First-principles data

SnTe2 (Pa-3) | r2SCAN | average DOS within approximately ±0.4 eV of the Fermi level: 0.447 states/eV per atom
tungsten rhenium oxide WRe$_{3}$O$_{12}$ (Pmm2) | LDA | E$_{form}$: -1.98 eV per atom
wurtzite gallium(III) nitride (P6$_{3}$mc), +1% axial strain in the [1-100] direction | PET-OMat-S (machine-learned potential) | lowest zone-centre optic mode frequency (negative when imaginary): 146.6 cm^-1
CuInSn$_{2}$ intermetallic (P-3m1) | rev-vdW-DF2 | theoretical band gap: 0.00 eV